{"compound": "TiWN", "space_group": "P3m1", "method": "PBE", "a [Å]": 3.006, "unit-cell parameter c [Å]": 4.707}
{"compound": "rock-salt TiN", "space_group": "Fm-3m, No. 225", "system": "(001) face, 10.4 Å thin film", "measured": "TiN (Fm-3m): work function = 4.5 eV", "method": "PBE", "E_vac − EF [eV]": 2.9}